Computed values

Task: estimate the r2SCAN result for cubic Mg3InN (Pm-3m, No. 221).
Answer: average QTAIM atomic volume of Mg 6.0 Å³, average QTAIM atomic volume of In 43.8 Å³ and average QTAIM atomic volume of N 21.1 Å³

Task: estimate the r2SCAN result for orthorhombic LaAu3Zn2 (Cmcm, No. 63).
Answer: elastic constant C44 23.2 GPa, elastic constant C55 23.7 GPa and elastic constant C66 5.1 GPa

Task: estimate the r2SCAN+U+rVV10 result for rhombohedral K3Na3MnBr8 (R-3m, No. 166).
Answer: effective hole mass parallel to the ab plane 3.4 mₑ and hole effective mass along the c axis 8.5 mₑ

Task: estimate the r2SCAN+rVV10 result for RbHoCdBr6 (P-31c).
Answer: Cd–Br nearest-neighbor distance 2.78 Å, Ho–Br nearest-neighbor distance 2.78 Å and Rb–Br nearest-neighbor distance 3.36 Å

Task: estimate the r2SCAN result for Na4Cr3UO14 (P-1).
Answer: mh* along [10−1] 4.1 mₑ

Q: What does r2SCAN give for CuAg7 (R-3m)?
A: The Cu–Ag nearest-neighbor distance is 2.67 Å and the nearest-neighbour Ag–Ag distance is 2.88 Å.

Task: estimate the r2SCAN result for cubic TiMnCoPt (F-43m, No. 216).
Answer: number of electrons in occupied 3d states per Ti atom 2.9, occupied Ti 3d band center relative to the Fermi level -2.61 eV, number of electrons in occupied 3d states per Mn atom 5.5, occupied Mn 3d band center relative to the Fermi level -3.10 eV, number of electrons in occupied 3d states per Co atom 7.8 and occupied Co 3d band center relative to the Fermi level -2.42 eV

Q: What does r2SCAN+U give for Mn4B2S6O25 (P-3)?
A: The elastic shear modulus is 32.8 GPa, the Young modulus is 82.3 GPa, the lateral contraction ratio ν is 0.25, the crystallographic density Dx is 3.10 g/cc, the K is 55.3 GPa and the universal elastic anisotropy index is 0.19.